Sb2Si2Ti5 (Cmce) | DFT (r2SCAN) | density of states at the Fermi energy 0.63 per eV per atom
GaSb5Ti10 (I422) | DFT (r2SCAN) | density of states at the Fermi energy 0.88 per eV per atom
Rh9SrY2 (R-3m) | DFT (r2SCAN) | density of states at the Fermi energy 0.97 per eV per atom
GeMo2Ni3 (P6_3/mmc) | DFT (r2SCAN) | density of states at the Fermi energy 0.69 per eV per atom
Ag3SnSr2Zn4 (P-4m2) | DFT (r2SCAN) | density of states at the Fermi energy 0.51 per eV per atom
Pd6Zn5In (Cmmm) | DFT (r2SCAN) | density of states at the Fermi energy 0.24 per eV per atom
Al4GaNi15 (P4/mmm) | DFT (r2SCAN) | density of states at the Fermi energy 0.51 per eV per atom
YV2Co2 (I4/mmm) | DFT (r2SCAN) | density of states at the Fermi energy 0.73 per eV per atom
VMoAs4 (Cm) | DFT (r2SCAN) | density of states at the Fermi energy 0.27 per eV per atom
Ag2CaIn (P6_3/mmc) | DFT (r2SCAN) | density of states at the Fermi energy 0.39 per eV per atom
GaP2Zr6 (P-62m) | DFT (r2SCAN) | density of states at the Fermi energy 0.25 per eV per atom
Ga6Mg2Ru (P-3m1) | DFT (r2SCAN) | density of states at the Fermi energy 0.28 per eV per atom